Simulation summary

Q: What does LAK give for Se in C2/m (remark: doubtful: the k-mesh, or the interpolation on it, may be too coarse)?
A: The density of states N(E) averaged over approximately EF ± 0.2 eV is 0.108 states/eV per atom.

Task: estimate the PBE result for ZrTi4N5 in R-3m (+1.6% biaxial strain in the (10-10) plane).
Answer: density of states N(E) averaged over approximately EF ± 0.2 eV 0.439 states/eV per atom, energy relative to the unstrained structure 8.266 meV/atom and average of the two in-plane principal stresses (tension taken as positive) 8.171 GPa